formula, space group, system, method, remark, result
Al5C3N, P63mc, "Al diffusion via vacancies, ion charge: 3, path: the easiest", HSE06 on a learned potential's paths, -, activation energy for migration 1.66 eV
3C-silicon carbide, -, "vacancy-mediated S diffusion on the Si sublattice, q=0, unpaired electrons: 2", r2SCAN, -, migration barrier in all three dimensions 4.61 eV; highest saddle-point energy for solute jumps 1.34 eV
BAs, F-43m, "V migration by the interstitial mechanism, zinc-blende, charge +1, unpaired electrons: 2", HSE06, -, migration barrier in all three dimensions 2.48 eV
bulk 2H-molybdenum disulphide, -, "Ge hopping between interstitial positions, q=0", r2SCAN, "r2SCAN's barrier changed by -0.16 eV from the smaller supercell to the larger, so it may not be converged in the cell's size", 2D migration barrier in the (0 0 1) plane 0.81 eV; activation barrier for 3D migration (upper bound) 3.74 eV
rutile tin dioxide, -, "Cl hopping between interstitial positions, q=+1", RPA+ on r2SCAN's orbitals, this method missed its lab check, barrier height for migration in the [0 0 1] direction 0.79 eV
bixbyite yttria, -, "Si hopping between interstitial positions, q=0", r2SCAN, this method missed its lab check, migration energy for three-dimensional diffusion 1.48 eV
bixbyite indium(III) oxide, -, "Au hopping between interstitial positions, q=+1", RPA+ on HSE06's orbitals, this method missed its lab check, migration energy for three-dimensional diffusion 0.97 eV
orthorhombic disilicon dinitride oxide, -, "H hopping between interstitial positions, q=+1", HSE06, -, ΔE_m ([0 0 1] direction) 1.59 eV
cadmium tin phosphide chalcopyrite, -, "Cd hopping between interstitial positions, ion charge: 2, path: the easiest", r2SCAN+rVV10 on a learned potential's paths, -, activation energy for migration 0.36 eV
diamond-cubic silicon, -, "vacancy-mediated N diffusion on the Si sublattice, q=0, unpaired electrons: 1", RPA+ on r2SCAN's orbitals, "The program warned of excitonic_instability at the lowest form or on the highest hop, so an electronic state may not be the lowest; r2SCAN's gap at that k-point is only 0.29 eV in one structure, and the RPA is unsure at small gaps; The program warned of lost_moment; this method missed its lab check", migration energy for three-dimensional diffusion 3.42 eV
zircon-type hafnium silicate, -, "N hopping between interstitial positions, q=-3", r2SCAN, -, ΔE_m ([0 1 0] direction) 1.64 eV; activation barrier for 3D migration (upper bound) 1.72 eV
BaTe2, I4/mcm, "Ba migration by the interstitial mechanism, charge: 2, path: the easiest", r2SCAN+rVV10 on a learned potential's paths, -, activation energy for migration 0.15 eV